Simulation summary

tetragonal CaMo₂As₂ in I4/mmm by PBEsol → lowest zone-centre optic mode frequency (negative when imaginary) 99.32 cm⁻¹